{"formula": "hexagonal RuScSi", "case": "(11-21) surface, terminated by 2 Si, with 2 Sc beneath", "xc": "DFT-r2SCAN", "work function φ [eV]": 4.0}
{"formula": "Hf3Si2", "sg": "No. 127", "case": "(100) surface, Si-terminated, with Hf beneath", "xc": "DFT-r2SCAN", "work function φ [eV]": 4.1}